Formula	Space group	System	Functional	Surface energy σ [J/m²]
TaNb2Be9	R-3m	(0001) surface	r2SCAN meta-GGA	2.81
NiWO4 (nickel tungsten oxide)	P2_1/c	(10-1) face	r2SCAN+U+rVV10	0.97